First-principles data

SrSe₁₁O₂₃ (P1); HSE; calculated E_g^dir 4.53 eV
PbSnSeS (Pmn2₁); HSE; calculated E_g^dir 1.45 eV
TiSiF₆ (R3̄); r²SCAN+U; calculated E_g^dir 2.57 eV
BeVO₂(AsO₄) (P1); HSE; calculated E_g^dir 3.01 eV
LTB (Imm2); HSE; calculated E_g^dir 6.84 eV; vs expt.: Li2B4O7 (I41cd): optical gap 7.3 eV (absorption edge)
vanadium antimonate (P4̄2₁m); r²SCAN+U; calculated E_g^dir 1.20 eV
PbGa2O4 (Ama2); GGA-PBE; calculated E_g^dir 3.56 eV
SrZnOSe (P6₃mc); HSE; calculated E_g^dir 3.26 eV